When a defect pair of the H interstitial and a substitutional Sn impurity in Si (charge 0, spin 1/2, about C3v symmetry, nucleus: Si with 4 Si at 2.34 to 2.36 Å and 1 H at 2.69 Å, 3.84 Å from the atom with the most spin, mean of 3 alike) is calculated with PBEsol on HSE06 geometries (remark: this charge is never the stable one; sensitive to the k-mesh; rough, as it's sensitive to the k-mesh; the isotropic part lacks core polarization), the isotropic ²⁹Si hyperfine coupling a is -19.9 MHz and the axial ²⁹Si hyperfine coupling b (A∥ = a + 2b) is -3.00 MHz.